Computed values

## La3GaO6 in Cmc2_1, no. 36
r²SCAN results
bandgap pressure coefficient αP: 25.5 meV/GPa
theoretical band gap volume deformation potential: -3.15 eV
bulk modulus under hydrostatic loading: 123 GPa

## CuMnVS4 in Imma
r²SCAN results
formation enthalpy: -0.92 eV/atom

## MnPd6As in P4/mmm, no. 123
r²SCAN results
Mn 3d partial density of states at the Fermi level per eV per Mn atom: 0.13
Pd 4d partial density of states at the Fermi level per eV per Pd atom: 0.60
As 4s partial density of states at the Fermi level per eV per As atom: 0.017
As 4p partial density of states at the Fermi level per eV per As atom: 0.28

## C2H5N3NaO4PS in P-1, no. 2
r2SCAN+rVV10 results
24 component of the elastic stiffness tensor in Voigt notation: 2.7 GPa
25 component of the elastic stiffness tensor in Voigt notation: 2.1 GPa
26 component of the elastic stiffness tensor in Voigt notation: -7.3 GPa
34 component of the elastic stiffness tensor in Voigt notation: 7.7 GPa
35 component of the elastic stiffness tensor in Voigt notation: 3.9 GPa
36 component of the elastic stiffness tensor in Voigt notation: 1.7 GPa

## CdAl2Te3Se in P1
r2SCAN+rVV10 shifted to the HSE06 gap results
theoretical blueshift of the absorption onset from the bandgap: 0.09 eV
optical absorption edge at 10 μm⁻¹ (direct transitions only): 3.36 eV
589 nm absorption coefficient due to k-conserving transitions: 0.00 per μm
η_max of an ideal 0.5 μm thick solar cell (direct transitions only): 9.3 %

## Tl3CeF7 in Cm, no. 8
r2SCAN + SOC results
r2SCAN-calculated gap including spin-orbit effects: 1.71 eV

## Mg2Pd5Sb in Pbam, no. 55
r²SCAN results
⟨V_Bader⟩(Mg): 5.5 Å³
⟨V_Bader⟩(Pd): 19.6 Å³
⟨V_Bader⟩(Sb): 18.8 Å³

## C8H11Cl2NPtSe in P-1
r2SCAN+rVV10 results
C 2p orbital occupancy per atom: 2.9
mean energy of the filled carbon 2p states measured from the valence band edge: -5.04 eV
Se 4p orbital occupancy per atom: 3.6
mean energy of the filled selenium 4p states measured from the valence band edge: -3.82 eV
Cl 3p orbital occupancy per atom: 5.5
mean energy of the filled chlorine 3p states measured from the valence band edge: -2.39 eV

## Hf2VGe2 in P4/mbm, no. 127
r²SCAN results
absolute value of the spin moment μS at the V site (SOC included): 1.33 μB

## BiGaSe3 in Ama2, no. 40
r2SCAN+rVV10 results
principal EFG component Vzz at the Bi site: 3.01 ×10²¹ V/m²
asymmetry parameter of the electric field gradient at Bi: 0.64
abs(CQ) for Bi: 30.7 MHz
Bi NQR frequency ν_NQR (highest line): 4.95 MHz
principal EFG component Vzz at the Ga site: -5.74 ×10²¹ V/m²
asymmetry parameter of the electric field gradient at Ga: 0.28

## NdCrAsO in P4/nmm, no. 129
r²SCAN results
principal EFG component Vzz at the Cr site: 1.70 ×10²¹ V/m²
asymmetry parameter of the electric field gradient at Cr: 0.00
abs(CQ) for Cr: 6.17 MHz
Cr NQR frequency ν_NQR (highest line): 3.09 MHz
principal EFG component Vzz at the As site: -1.96 ×10²¹ V/m²
asymmetry parameter of the electric field gradient at As: 0.00

## CoSbF5 in C2/c
HSE06 results
theoretical band gap Eg: 4.65 eV